Calculated properties

| formula | symmetry | case | observed | theory | remark | result |
|---|---|---|---|---|---|---|
| MgTi2Mo | P4/mmm | - | - | HSE06 | - | formation energy -0.01 eV atom⁻¹ |
| NaGaH | R-3m | - | - | MACE-MPA-0 (machine-learned potential) | - | softest optical mode frequency at q = 0 (negative if unstable) 125.0 1/cm |
| K2TlTaSe4 | I-42m | on the lattice of Rb2TlTaSe4 | - | DD-r2SCANH | - | calculated VBM–CBM gap 3.78 eV |
| Sn5C3Si2 | Cm | - | - | PET-MAD-S 1.6 (machine-learned potential) | without LO-TO splitting | ω_max(Γ) 854 1/cm |
| Mo2CuRh | P4/mmm | - | - | optB88-vdW | - | V/N 14.3 Å^3/atom |
| SrCaPt2Ge2Si4 | Amm2 | - | - | TPSS | - | density of states within about 0.4 eV of the Fermi energy 0.304 states/eV per atom; mixing energy relative to CaPtGeSi2 and SrPtGeSi2 in the I4mm structure 2.109 meV/atom |
| SnCd3SSe3 | R3m | at 1.5 GPa | - | PBEsol+D3(BJ) | - | density of states within about 0.2 eV of the Fermi energy 0.135 states/eV per atom |
| BaLaHf2O6 | P4/mmm | - | - | MACE-MPA-0 (machine-learned potential) | - | V/N 14.5 Å^3/atom |
| MoN | P6_3/mmc | +2.4% biaxial strain in the (11-20) plane, other dimensions held | unstrained MoN (hexagonal, ordered, P63mc): band gap = 0 eV (a metal, no gap) | HSE06 | - | calculated VBM–CBM gap 0.00 eV |
| Sc2Ag4Cu2B | I4/mmm | on the lattice of Sc2Rh4Cu2B | - | r2SCAN+SOC | - | calculated VBM–CBM gap 0.00 eV |
| In3BP4 | Pmm2 | - | - | GFN1-xTB (tight binding) | without LO-TO splitting | ω_max(Γ) 612 1/cm |
| HfRuI6 | P-31m | - | - | LDA | without LO-TO splitting | ω_max(Γ) 215 1/cm |
| YSeCl | F-43m | - | - | rSCAN | - | V/N 25.5 Å^3/atom |
| Pd5CdAs | P4/mmm | - | - | PBEsol | - | formation energy -0.39 eV atom⁻¹ |
| In3AlAsSb3 | R3m | - | - | MACE-MPA-0 (machine-learned potential) | - | second-order elastic constant C44 16.71 GPa; ν_H 0.311; estimated Vickers hardness (empirical correlation) 2.904 GPa; speed of sound (longitudinal, polycrystalline) 3.704 km/s; transverse sound velocity v_t of the polycrystalline aggregate 1.938 km/s; Debye temperature from elastic constants 201.4 K |
| CaFe2Al3 | P4/mmm | - | - | PBEsol | doubtful: it relaxed to a cell whose proportions differ from the given one's by over 8% | second-order elastic constant C13 69.34 GPa; second-order elastic constant C33 163.7 GPa; second-order elastic constant C44 86.44 GPa; largest local magnetic moment (spin contribution) 0.581 μB; ν_H 0.234; speed of sound (longitudinal, polycrystalline) 6.693 km/s |
| CsNaMoCl6 | P312 | +2.4% biaxial strain in the (0001) plane | - | r²SCAN | - | magnetic moment 0.22 μ_B/atom |
| MgIr2Sn2 | P-3m1 | +1.5% biaxial strain in the (11-20) plane | - | r2SCAN+rVV10 | - | density of states within about 0.2 eV of the Fermi energy 0.374 states/eV per atom |
| 1T-HfS2 | - | -4.5% uniaxial strain along [11-20] | - | PET-OMat-S+D3(BJ) (machine-learned potential) | - | elastic strain energy 20.09 meV/atom; stress along the uniaxial loading direction (positive for tension) -6.919 GPa |
| BaSr3Br4I4 | I4mm | - | - | PET-OMat-S (machine-learned potential) | - | V/N 37.0 Å^3/atom |
| Sr4SSe3 | Pmmm | - | - | PET-MAD-S 1.6 (machine-learned potential) | - | shear modulus (VRH average) 31.53 GPa; Hill-averaged Young's modulus 77.11 GPa; highest phonon frequency at q = 0 for the cell used in the calculation 214.7 1/cm; ν_H 0.223; speed of sound (longitudinal, polycrystalline) 4.543 km/s; transverse sound velocity v_t of the polycrystalline aggregate 2.713 km/s |
| P2Se5 | Fdd2 | - | - | PBEsol | - | electron effective mass 0.82 m_e |
| VNb6In | Pm-3 | - | - | AM05+SOC | - | density of states within about 0.2 eV of the Fermi energy 1.055 states/eV per atom |
| Ga2AlNP2 | I-4m2 | - | - | PBEsol | - | incompressibility 106 GPa |
| Tl2SCl6 | Immm | on the lattice of K2SCl6 | - | PBEsol | - | softest optical mode frequency at q = 0 (negative if unstable) 26.87 1/cm |
| BaTiAs2O8 | P-3 | - | - | SevenNet-0 (machine-learned potential) | - | formation energy -2.11 eV atom⁻¹ |
| CaLaPdAg | F-43m | - | - | WC | - | calculated VBM–CBM gap 0.00 eV |
| LuInO3 | Imma | - | - | HSE06+BSE | - | n at 589 nm including e–h interaction 2.092 |
| TiSe | P-6m2 | on the lattice of TiS | - | HISS+SOC | - | softest optical mode frequency at q = 0 (negative if unstable) 369.9 1/cm |
| Cu3Zn2Al | Cmmm | - | - | HSE06 | - | softest optical mode frequency at q = 0 (negative if unstable) 50.89 1/cm |
| Ta5Rh | Cmmm | - | - | r2SCAN+SOC | - | V/N 17.2 Å^3/atom |
| Sb2Al3P5 | I-4m2 | at 3 GPa | - | GAM | - | V/N 22.6 Å^3/atom |